Formula & Case & Method & Remark & Segregation energy from a substitutional site in bulk W (negative if bound) [eV] \\
\hline
aluminum at the Σ9 (114)[1-10] symmetric tilt grain boundary in bcc tungsten & substituting on the most compressed W site, one solute atom per 0.85 nm² & r²SCAN & this method missed its lab check & -0.74 \\